First-principles data

Tetrakis(dimethylamido)hafnium adsorbed on a full inhibitor layer of diethyl sulfide (bound by Et2S → C2H5S* + C2H5*; 2.5 per nm²), less one molecule per cell, on bare Ru(0001) (1.57 nm² cell, gas at 10 Pa) was studied in transition-state theory on r2SCAN+rVV10 (remark: not checked against measurements; with estimated vibrations), where its log10(θ) at adsorption-desorption equilibrium for the intact molecule, 250 °C, reactions ignored equals -3.9.
Bis(cyclopentadienyl)dihydridomolybdenum adsorbed on SiOCH, modeled as methylated amorphous SiO$_2$ with 2.8 Si-CH$_3$ and 1.4 OH per nm² (supercell area 1.45 nm², p$_{gas}$ = 10 Pa) was studied in transition-state theory on optB88-vdW//r2SCAN+rVV10 (remark: not checked against measurements; one patch of a glass that a learned potential made; the slab may have a lower form), where its log10(θ) at adsorption-desorption equilibrium for the intact molecule, 250 °C, reactions ignored equals -4.1.